HSE06 gives a Ga atom (bonded to 1 O at 1.85 Å and 2 N at 1.90 to 1.91 Å; 2.3 Å from the defect's centre; 0.6 Å into the GaN from the interface at the Ga face (0001) of GaN) at an N vacancy with added F (charge +2; 1.3 Å into the GaN from the interface at the Ga face (0001) of GaN) in a stack of Al2O3/GaN(0001) stack (remark: one small model of the interface; the glass has partly ordered) an IAO partial charge on Ga in the ground state of 1.03 e.

HSE06 predicts that a Ga atom (bonded to 1 H at 1.75 Å and 3 O at 1.79 to 1.83 Å; bonded to the added H; 0.5 Å into the β-Ga2O3 from the interface) at an O vacancy with added 2 H (charge +2; 2.4 Å into the β-Ga2O3 from the interface) in a stack of amorphous Al2O3 layer on beta-Ga2O3(-201) (remark: one small model of the interface; the glass has partly ordered) has an IAO partial charge on Ga in the ground state of 1.07 e.

HSE06 predicts that a Ga atom (bonded to 4 N at 1.92 to 1.93 Å; 1.9 Å from the defect's centre; 1.5 Å into the GaN from the interface at the N face (000-1) of GaN) at an N dangling bond (backed by three Ga) (charge 0; spin moment 1 μB; 1.0 Å into the GaN from the interface at the N face (000-1) of GaN) in a stack of slab of GaN with Si3N4-covered polar faces (remark: one small model of the interface) has an IAO partial charge on Ga in the ground state of 0.85 e.

HSE06 predicts that a Ga atom (bonded to 3 N at 1.87 to 1.89 Å; 6.6 Å from the defect's centre; 1.0 Å into the GaN from the interface at the Ga face (0001) of GaN) at an O vacancy with added H (charge +3; 1.6 Å into the amorphous SiO2 from the interface at the Ga face (0001) of GaN) in a stack of slab of GaN with SiO2-covered polar faces (remark: one small model of the interface; atoms move off their sites; the passivant doesn't stay bonded at the defect) has an IAO partial charge on Ga in the ground state of 0.97 e.